DFT results

1. tantalum tungsten nitride (TaWN₂) in No. 156, selenium atom occupying a nitrogen lattice site (next to 4 W), 25% Se: vdW-DF3-opt1 density of states within about 0.4 eV of the Fermi level 0.441 states/eV per atom
2. W in Pm-3n, La substituting for W (12-fold site), 3.12% La: GGA-PBEsol density of states within about 0.4 eV of the Fermi level 0.559 states/eV per atom
3. HfPdIn₂ intermetallic in No. 123, zinc atom occupying an indium lattice site, 1 in 16: GGA-PBEsol density of states within about 0.4 eV of the Fermi level 0.432 states/eV per atom
4. Ti₆C₂O in No. 136: rMS-RPBEl density of states within about 0.4 eV of the Fermi level 0.539 states/eV per atom